{"formula": "C13H13NO2", "sg": "No. 4", "xc": "r2SCAN+rVV10", "distance to the next valence band [eV]": 0.18}
{"formula": "K2TlCdCl5", "sg": "No. 71", "xc": "r2SCAN+rVV10", "distance to the next valence band [eV]": 0.12}
{"formula": "C24H30Cd2N2O10", "sg": "No. 2", "xc": "r2SCAN+rVV10", "distance to the next valence band [eV]": 0.12}
{"formula": "C4H4N4O2Zn", "sg": "P21/c", "xc": "r2SCAN+rVV10", "distance to the next valence band [eV]": 0.00}